First-principles data

[r2SCAN] hcp Ir (P63/mmc), -2% biaxial strain in the (0001) plane: lowest optical phonon frequency at Γ (imaginary shown as negative) = 119.8 cm⁻¹
[SevenNet-l3i5 (machine-learned potential)] orthorhombic CNVW (Pmm2): lowest optical phonon frequency at Γ (imaginary shown as negative) = 143.3 cm⁻¹